Ba2CuO2Se (space group P4/mmm) | DFT-HSE06 | calculated E_g (direct): 1.44 eV
La2Si2O7 (space group C2/m) | DFT-HSE06 | calculated E_g (direct): 6.30 eV | calculated E_g (with SOC): 6.22 eV